Simulation summary

Crystal & Symmetry & System & Method & Remark & Electron band mass [m₀] \\
\hline
Zn4MgO5 & Cm, #8 & - & PBE+D3 & - & 0.19 \\
SnSb2Se2Te2 & R3m & sheet, 1 layer & LAK & - & 0.72 \\
GaZnMgCuS4 & I-4, #82 & - & DFT-PBE & - & 0.19 \\
Co2InLi3O6 & C2/m, #12 & - & DFT (LDA) & - & 1.73 \\
AlGaInAs3 & Imm2, #44 & - & DFT-PBE & doubtful: the gap is so narrow that the bands may be inverted & 0.02 \\
InSbSeTe2 & R3m & sheet, 1 layer & revPBE+D3(BJ) & - & 0.30 \\
MoWTe4 & Cm, #8 & atomically thin sheet, 2 layers & rev-vdW-DF2 & doubtful & 0.56 \\
Bi4Sb2Te9 & C2/m, #12 & - & r2SCAN+D3(BJ) & - & 0.13 \\
Hf2ZrS6 & C2/m & - & vdW-DF-C09 & doubtful & 0.54 \\
Sn4SeS3 & Pm, #6 & atomically thin sheet, 1 layer & DFT-r2SCAN & - & 0.20 \\
Sn2GeSi21 & Cm & - & PW91 & doubtful: the gap is so narrow that the bands may be inverted & 0.30 \\
CaMgGe & F-43m & - & DFT-PBE & - & 0.35 \\
Ga3InN4 & Cm, #8 & - & DFT-r2SCAN & - & 0.14 \\
MoWS4 & Cm, #8 & atomically thin sheet, 1 layer & PBE+D3(BJ) & - & 0.43 \\
HfZrGeTiO8 & P2, #3 & - & LDA+U & - & 1.09 \\
spinel mercury thioindate & - & - & revPBE & - & 0.05 \\
Ga3TlGe4Te4 & Cm, #8 & atomically thin sheet, 1 layer & PBE+D3(BJ) & - & 0.05 \\
AlGa3In2P6 & Pm, #6 & - & DFT-PBE & - & 0.10 \\
In4Na3KTe8 & P422, #89 & - & DFT-r2SCAN & - & 0.26 \\
Ti2PbSrO6 & I-42m, #121 & - & DFT (LDA) & doubtful & 0.64 \\
Ga2TeSe & P63mc & sheet, 1 layer & GLLB-SC & - & 0.18 \\
PtAsF & P3m1 & - & GLLB-SC & - & 0.71 \\
Ga2SeS & C2/m, #12 & atomically thin sheet, 1 layer & DFT (LDA) & - & 0.17 \\
Bi2Sb2S3Te3 & Cm, #8 & - & DFT-r2SCAN & doubtful: the gap is so narrow that the bands may be inverted & 0.17 \\
Na3BSe3 & C2/c, #15 & - & r2SCAN+D3(BJ) & - & 1.53 \\
MoSeTe & P6_3mc, #186 & - & DFT (LDA) & - & 0.47 \\
magnesium titanium trioxide & C2/m, #12 & - & DFT-r2SCAN & doubtful & 5.26 \\
ZnCd2MgS4 & P3m1, #156 & - & DFT-PBE & - & 0.17 \\
NbTaLiNaO6 & R3, #146 & - & DFT-PBE & - & 1.23 \\
Pb5S4Se & C2/m, #12 & - & RPBE & doubtful & 0.16 \\
AlGa2Sc3N6 & Cm, #8 & - & DFT-PBEsol & - & 0.32 \\
SnZnHgSe3S & P1, #1 & - & DFT-PBEsol & - & 0.11 \\